First-principles data

We ran DFT (r2SCAN) on WSi2P4 (R3m) and found that its volume is 19.1 Å³/atom.
We ran r2SCANh on MnAlSi62 (R3m) and found that its energy of formation is 0.05 eV/atom.
When Rb3AgMg4(PO4)4·4H2O (P1) is calculated with DFT (r2SCAN), the density is 3.34 g/cm³, the energy above competing phases is 4 meV/atom and the cohesive energy is 4.66 eV/atom.
We ran DFT (r2SCAN) on the (10-14) face of WHfC2 (R-3m) and found that its work function is 3.53 eV.